{"compound": "AlH(CH3)2F on the mixed aluminum/ruthenium-terminated RuAl (110) surface", "method": "optB88-vdW//rev-vdW-DF2", "remark": "the same calculation in rev-vdW-DF2 missed its lab check", "formation energy referenced to solid Al and gas-phase CH4, HF and H2 [eV]": -2.06}
{"compound": "TiCp2 adsorbed on Si-terminated C49-TiSi2(021) (axes a < c < b)", "method": "rev-vdW-DF2", "remark": "this method missed its lab check; the surface itself rearranges", "formation energy (reference species: Ti(s), CH4(g), H2(g)) [eV]": 8.76}